{"formula": "monoclinic WTa6C7", "sg": "No. 12", "case": "(100)-oriented surface, 9.8 Å thick film", "xc": "DFT-HSE06", "density of states within about 0.2 eV of the Fermi level [states/eV per atom]": 0.296}
{"formula": "hexagonal Co2P", "case": "Ni substituting for Co (4-fold site), substituted fraction x = 1/18", "xc": "DFT-PBEsol", "density of states within about 0.4 eV of the Fermi level [states/eV per atom]": 0.958, "spin polarisation near the Fermi level [%]": -46.77, "net spin moment of the cell [μB]": 8.216, "largest spin moment on one atom [μB]": 0.917}